With r2SCAN, we obtain for an O atom (bonded to 1 Ga and 2 Zn; 3.83 Å from the defect) at an O vacancy (charge +2; the missing O was bonded to 2 Ga and 2 Zn; nearest metals Ga at 2.2 Å, Zn at 2.4 Å, Ga at 2.4 Å, Zn at 2.7 Å and Zn at 2.8 Å) in amorphous Ga-Zn oxide (Ga:Zn = 2:1) (remark: such values missed their lab check; a learned potential made the glass) a nuclear quadrupole coupling constant C_Q of ¹⁷O of 5.40 MHz and an EFG asymmetry parameter η of 0.36.
Calculations on an O atom (of a hydroxyl; neighbours Zn at 2.06 Å (which has 4 O), In at 2.28 Å (5 O), In at 2.38 Å (5 O); H at 0.981 Å; 0.98 Å from the defect) at interstitial H (charge +1; as a hydroxyl; nearest metals Zn at 2.4 Å, In at 2.7 Å, In at 2.7 Å, Zn at 2.9 Å and Zn at 3.0 Å) in a-In–Ga–Zn–O with cation ratio In:Ga:Zn = 2:1:3 with LAK on r2SCAN geometries (remark: such values missed their lab check; a learned potential made the glass) yield a nuclear quadrupole coupling constant C_Q of ¹⁷O of -6.01 MHz and an EFG asymmetry parameter η of 0.48.
Calculations on an O atom (bonded to 1 Ga and 2 Zn; 3.42 Å from the defect) at an O vacancy holding one H (charge +1; as H on metal; the missing O was bonded to 1 Ga and 3 Zn; nearest metals Ga at 1.9 Å, Zn at 2.1 Å, Zn at 2.7 Å, Ga at 2.8 Å and Zn at 3.1 Å) in amorphous Ga-Zn oxide (Ga:Zn = 1:1) with LAK on r2SCAN geometries (remark: such values missed their lab check; a learned potential made the glass) yield a nuclear quadrupole coupling constant C_Q of ¹⁷O of 4.47 MHz.
With r2SCAN with semicore states, we obtain for an O atom (bonded to 3 Ga at 1.84 to 1.96 Å) in amorphous Ga2O3 (defect-free, quenched sample 7) (remark: such values missed their lab check; a learned potential made the glass) a nuclear quadrupole coupling constant C_Q of ¹⁷O of 6.13 MHz.
With LAK on r2SCAN geometries, we obtain for an O atom (bonded to 2 In and 2 Zn; 2.74 Å from the defect) at an O vacancy holding one H (charge +1; as H on metal; the missing O was bonded to 1 In and 3 Zn; nearest metals In at 1.8 Å, Zn at 2.1 Å, Zn at 2.3 Å, Zn at 3.1 Å and Zn at 3.3 Å) in amorphous In-Zn oxide (In:Zn = 1:1) (remark: such values missed their lab check; a learned potential made the glass; includes a lasting rearrangement of the glass) a nuclear quadrupole coupling constant C_Q of ¹⁷O of -0.71 MHz.
Calculations on an O atom (bonded to 3 In; 3.76 Å from the defect) at an O vacancy holding one H (charge -1; as H on metal; the missing O was bonded to 2 In, 1 Ga and 1 Zn; nearest metals Zn at 2.0 Å, In at 2.2 Å, In at 2.3 Å, Ga at 2.5 Å and Ga at 3.3 Å) in amorphous In-Ga-Zn oxide (In:Ga:Zn = 4:1:1) with r2SCAN (remark: such values missed their lab check; a learned potential made the glass; it may ionize in a larger cell; metals trap two of the electrons, and in HSE06 such forms are almost never as stable as charge +1) yield a nuclear quadrupole coupling constant C_Q of ¹⁷O of 5.14 MHz and an EFG asymmetry parameter η of 0.26.
With HSE06 on r2SCAN geometries, we obtain for an O atom (bonded to 1 In and 2 Ga; 3.36 Å from the defect) at interstitial H (charge -1; as a hydroxyl; nearest metals Ga at 2.5 Å, Ga at 2.6 Å, Ga at 2.8 Å, Ga at 3.0 Å and Ga at 3.2 Å) in a-In-Ga-O (cation ratio In:Ga = 1:5) (remark: such values missed their lab check; a learned potential made the glass; metals trap two of the electrons, and in HSE06 such forms are almost never as stable as charge +1; includes a lasting rearrangement of the glass) a nuclear quadrupole coupling constant C_Q of ¹⁷O of 6.06 MHz.
Calculations on an O atom (bonded to 1 In and 2 Ga; 2.63 Å from the defect) at interstitial H (charge -1; as a hydroxyl; nearest metals Ga at 2.5 Å, Ga at 2.6 Å, In at 2.8 Å, In at 3.0 Å and In at 3.1 Å) in a-In-Ga-O (cation ratio In:Ga = 1:2) with HSE06 on r2SCAN geometries (remark: such values missed their lab check; a learned potential made the glass; metals trap two of the electrons, and in HSE06 such forms are almost never as stable as charge +1; includes a lasting rearrangement of the glass) yield a nuclear quadrupole coupling constant C_Q of ¹⁷O of 5.63 MHz.
With r2SCAN with semicore states, we obtain for an O atom (bonded to 3 In and 1 Zn at 1.98 to 2.22 Å) in a-In–Ga–Zn–O with cation ratio In:Ga:Zn = 3:1:1 (defect-free, melt-quenched sample 8) (remark: such values missed their lab check; a learned potential made the glass; the sign means little, as η is near 1) a nuclear quadrupole coupling constant C_Q of ¹⁷O of -0.91 MHz.
With r2SCAN, we obtain for an O atom (bonded to 1 In and 2 Ga; 3.42 Å from the defect) at an O vacancy (charge +2; the missing O was bonded to 1 In, 1 Ga and 2 Zn; nearest metals Ga at 2.2 Å, Zn at 2.2 Å, Zn at 2.3 Å, In at 2.5 Å and Zn at 2.9 Å) in amorphous In-Ga-Zn oxide (In:Ga:Zn = 1:3:6) (remark: such values missed their lab check; a learned potential made the glass) a nuclear quadrupole coupling constant C_Q of ¹⁷O of 4.39 MHz and an EFG asymmetry parameter η of 0.32.
Calculations on an O atom (bonded to 1 In and 2 Ga at 1.85 to 2.25 Å) in a-In–Ga–Zn–O with cation ratio In:Ga:Zn = 2:3:1 (defect-free, melt-quenched sample 6) with LAK on r2SCAN geometries (remark: such values missed their lab check; a learned potential made the glass) yield a nuclear quadrupole coupling constant C_Q of ¹⁷O of 3.80 MHz.
Calculations on an O atom (bonded to 3 In and 1 Zn; 2.99 Å from the defect) at an O vacancy holding one H (charge -1; as H on metal; the missing O was bonded to 3 In; nearest metals In at 1.8 Å, In at 2.0 Å, In at 3.0 Å, In at 3.5 Å and Zn at 3.5 Å) in amorphous In-Zn oxide (In:Zn = 2:1) with LAK on r2SCAN geometries (remark: such values missed their lab check; a learned potential made the glass; it may ionize in a larger cell; metals trap two of the electrons, and in HSE06 such forms are almost never as stable as charge +1; includes a lasting rearrangement of the glass) yield a nuclear quadrupole coupling constant C_Q of ¹⁷O of 2.28 MHz.